DFT results

Within r²SCAN+rVV10, chalcopyrite LiInSe2 [I-42d] is found to have a crystallographic density Dx of 4.49 g/cm3, an energy relative to the most stable decomposition products of -55 meV atom⁻¹ and a cohesive energy of 3.44 eV/atom. In the lab, LiInSe2 (orthorhombic, Pna21) shows a density of 4.47 g/cm³.

Within DFT (r2SCAN), PuIn2Bi [P4/mmm] is found to have a crystallographic density Dx of 10.55 g/cm3, an energy relative to the most stable decomposition products of -17 meV atom⁻¹, a cohesive energy of 3.03 eV/atom and a density of states at the Fermi energy of 0.62 per eV per atom.

ordered Hf0.5Zr0.5Os [Fm-3m, no. 225] was studied in DFT (r2SCAN), where its crystallographic density Dx equals 15.63 g/cm3, its energy relative to the most stable decomposition products equals 3 meV atom⁻¹ and its density of states at the Fermi energy equals 0.14 per eV per atom.

Ni2MnGa [I4/mmm, no. 139] was studied in DFT (r2SCAN), where its crystallographic density Dx equals 8.38 g/cm3, its energy relative to the most stable decomposition products equals -38 meV atom⁻¹, its cohesive energy equals 4.23 eV/atom and its density of states at the Fermi energy equals 0.35 per eV per atom. As measured, Ni2MnGa (Fm-3m) has a density of 8.13 g/cm³ (single crystal).

NbMn2Ni9 [P4/mmm, no. 123] was studied in DFT (r2SCAN), where its crystallographic density Dx equals 8.80 g/cm3, its energy relative to the most stable decomposition products equals 36 meV atom⁻¹, its cohesive energy equals 4.74 eV/atom and its density of states at the Fermi energy equals 0.59 per eV per atom.

Within r²SCAN+rVV10, CuSnIrS4 [Imma, no. 74] is found to have a crystallographic density Dx of 6.42 g/cm3, an energy relative to the most stable decomposition products of -53 meV atom⁻¹ and a cohesive energy of 4.49 eV/atom.

Y2ZrN3 [P-3m1, no. 164] was studied in DFT (r2SCAN), where its crystallographic density Dx equals 6.33 g/cm3, its energy relative to the most stable decomposition products equals 6 meV atom⁻¹, its cohesive energy equals 6.69 eV/atom and its density of states at the Fermi energy equals 0.18 per eV per atom.

Within DFT (r2SCAN), LiTiGa6 [P4/mmm] is found to have a crystallographic density Dx of 6.32 g/cm3, an energy relative to the most stable decomposition products of 88 meV atom⁻¹, a cohesive energy of 3.14 eV/atom and a density of states at the Fermi energy of 0.40 per eV per atom.

La4SiO2 [R-3m, no. 166] was studied in r²SCAN+rVV10, where its crystallographic density Dx equals 6.13 g/cm3, its energy relative to the most stable decomposition products equals 245 meV atom⁻¹, its cohesive energy equals 5.73 eV/atom and its density of states at the Fermi energy equals 0.41 per eV per atom.

BiGa2Se4 [P4/nnc] was studied in r²SCAN+rVV10, where its crystallographic density Dx equals 5.85 g/cm3, its energy relative to the most stable decomposition products equals -29 meV atom⁻¹ and its cohesive energy equals 3.40 eV/atom.

Ir2HfSi [Pnma, no. 62] was studied in DFT (r2SCAN), where its crystallographic density Dx equals 15.97 g/cm3, its energy relative to the most stable decomposition products equals 38 meV atom⁻¹, its cohesive energy equals 7.30 eV/atom and its density of states at the Fermi energy equals 0.54 per eV per atom.

Li5Tl2 [R-3m] was studied in DFT (r2SCAN), where its crystallographic density Dx equals 5.67 g/cm3, its energy relative to the most stable decomposition products equals -3 meV atom⁻¹, its cohesive energy equals 1.99 eV/atom and its density of states at the Fermi energy equals 0.33 per eV per atom.

Within DFT (r2SCAN), Ca3Cu3Ga8 [Immm, no. 71] is found to have a crystallographic density Dx of 5.79 g/cm3, an energy relative to the most stable decomposition products of 19 meV atom⁻¹, a cohesive energy of 3.32 eV/atom and a density of states at the Fermi energy of 0.25 per eV per atom.

Within DFT (r2SCAN), Sr2SiS4 [P21/m, no. 11] is found to have a crystallographic density Dx of 3.19 g/cm3, an energy relative to the most stable decomposition products of -61 meV atom⁻¹ and a cohesive energy of 4.69 eV/atom. When it is measured, the density is 3.18 g/cm³ (monoclinic, direct density measurement).

HgIn2Ga2As4S [R3m, no. 160] was studied in r²SCAN+rVV10, where its crystallographic density Dx equals 5.90 g/cm3, its energy relative to the most stable decomposition products equals 52 meV atom⁻¹ and its cohesive energy equals 3.09 eV/atom.

Within DFT (r2SCAN), Co2AlSi [Fm-3m] is found to have a crystallographic density Dx of 6.65 g/cm3, an energy relative to the most stable decomposition products of -3 meV atom⁻¹, a cohesive energy of 4.95 eV/atom and a density of states at the Fermi energy of 0.25 per eV per atom.

Sc6OsTe2 [P-62m] was studied in DFT (r2SCAN), where its crystallographic density Dx equals 5.94 g/cm3, its energy relative to the most stable decomposition products equals -7 meV atom⁻¹, its cohesive energy equals 4.88 eV/atom and its density of states at the Fermi energy equals 0.85 per eV per atom.

Within r²SCAN+rVV10, Sr2GeSe2S2 [Ama2, no. 40] is found to have a crystallographic density Dx of 4.17 g/cm3, an energy relative to the most stable decomposition products of -20 meV atom⁻¹ and a cohesive energy of 4.38 eV/atom.

Within DFT-PBEsol, LiAcBi [P-6m2, no. 187] is found to have a crystallographic density Dx of 8.48 g/cm3, an energy relative to the most stable decomposition products of -18 meV atom⁻¹ and a density of states at the Fermi energy of 0.45 per eV per atom.

CsTlSiSe3 [C2/m, no. 12] was studied in r²SCAN+rVV10, where its crystallographic density Dx equals 5.12 g/cm3, its energy relative to the most stable decomposition products equals -7 meV atom⁻¹ and its cohesive energy equals 3.55 eV/atom.

Within r²SCAN+rVV10, RbIO2F2 [Pca21, no. 29] is found to have a crystallographic density Dx of 4.29 g/cm3, an energy relative to the most stable decomposition products of -26 meV atom⁻¹ and a cohesive energy of 3.22 eV/atom.

Within DFT (r2SCAN), ordered Ba0.5Sr0.5CeO3 [Pmc21, no. 26] is found to have a crystallographic density Dx of 6.03 g/cm3, an energy relative to the most stable decomposition products of 18 meV atom⁻¹ and a cohesive energy of 6.30 eV/atom.

edgarbaileyite (Hg6Si2O7) was studied in DFT (r2SCAN), where its crystallographic density Dx equals 8.90 g/cm3, its energy relative to the most stable decomposition products equals -37 meV atom⁻¹ and its cohesive energy equals 3.54 eV/atom. In the lab, it shows a density of 9.13 g/cm³ (edgarbaileyite, X-ray density).

Within DFT (r2SCAN), NiSc7Br12 [R-3, no. 148] is found to have a crystallographic density Dx of 4.15 g/cm3, an energy relative to the most stable decomposition products of -4 meV atom⁻¹ and a cohesive energy of 4.14 eV/atom.

Cs2NdP5O15 [Cc] was studied in DFT (r2SCAN), where its crystallographic density Dx equals 3.85 g/cm3 and its energy relative to the most stable decomposition products equals 15 meV atom⁻¹.

Within r²SCAN+rVV10, Al2Te2Se [Imm2] is found to have a crystallographic density Dx of 4.33 g/cm3, an energy relative to the most stable decomposition products of 22 meV atom⁻¹ and a cohesive energy of 3.71 eV/atom.

HfMn6GaSn5 [P-6m2] was studied in DFT (r2SCAN), where its crystallographic density Dx equals 8.32 g/cm3, its energy relative to the most stable decomposition products equals 24 meV atom⁻¹, its cohesive energy equals 3.57 eV/atom and its density of states at the Fermi energy equals 0.59 per eV per atom.

Hf4Fe2In5 [Pbam, no. 55] was studied in DFT (r2SCAN), where its crystallographic density Dx equals 10.65 g/cm3, its energy relative to the most stable decomposition products equals 80 meV atom⁻¹, its cohesive energy equals 4.43 eV/atom and its density of states at the Fermi energy equals 0.48 per eV per atom.

Within DFT (r2SCAN), Sc3Cu4Ge4 [Immm, no. 71] is found to have a crystallographic density Dx of 6.52 g/cm3, a cohesive energy of 4.54 eV/atom and a density of states at the Fermi energy of 0.195 per eV per atom.

Within r²SCAN+U, HfV2O6 [C2/m] is found to have a crystallographic density Dx of 5.10 g/cm3 and an energy relative to the most stable decomposition products of 57 meV atom⁻¹.

Li2SrGeS4 [I-42m, no. 121] was studied in DFT (r2SCAN), where its crystallographic density Dx equals 2.98 g/cm3, its energy relative to the most stable decomposition products equals -40 meV atom⁻¹ and its cohesive energy equals 4.02 eV/atom. Experimentally, it has a density of 3.027 g/cm³ (tetragonal, X-ray density).

Zr3AuS [Cmcm, no. 63] was studied in DFT (r2SCAN), where its crystallographic density Dx equals 8.28 g/cm3, its energy relative to the most stable decomposition products equals -2 meV atom⁻¹, its cohesive energy equals 5.71 eV/atom and its density of states at the Fermi energy equals 0.86 per eV per atom.